Computed values

K5Bi4SbS10 in R-3m by r2SCAN+rVV10 => enthalpy of formation -0.92 eV/atom
Ga3AlSbAs3 in Pmm2 by hybrid DFT (HSE06) => enthalpy of formation -0.42 eV/atom
CsMgTeBr in P2_1/c by DFT (r2SCAN) => enthalpy of formation -1.50 eV/atom
TcAs23Te24Se24 in P1 by r2SCAN+rVV10 => enthalpy of formation -0.04 eV/atom
CoNi23Ga12Sb12 in C2/m by r2SCAN+rVV10 => enthalpy of formation -0.28 eV/atom
Hf3H2Te2 in I4_1/acd by DFT (r2SCAN) => enthalpy of formation -0.62 eV/atom
Mn3Fe2Ge2Si in Ibam by DFT (r2SCAN) => enthalpy of formation -0.15 eV/atom
PdInSb in P4_2/mmc by DFT (r2SCAN) => enthalpy of formation -0.40 eV/atom
CdZnAsI in Pna21 by r2SCAN+rVV10 => enthalpy of formation -0.37 eV/atom
MgAlSbTe in Pca21 by r2SCAN+rVV10 => enthalpy of formation -0.58 eV/atom
(H3O)Ti2O3(HF)F3·2H2O in P-1 by r2SCAN+rVV10 => enthalpy of formation -2.03 eV/atom
NaSi2(AsO4)3 in R-3 by r2SCAN+rVV10 => enthalpy of formation -1.94 eV/atom